First-principles data

With DFT-r2SCAN, we obtain for Bi substituting for P in Ag3PS4 (Pmn21) (1 in 4) a lattice constant a of 7.786 Å, a lattice constant b of 6.929 Å, a lattice constant c of 6.636 Å, a mean distance from the doped site to its 4 nearest neighbours of 2.491 Å and a change in volume per atom of 4.244 %.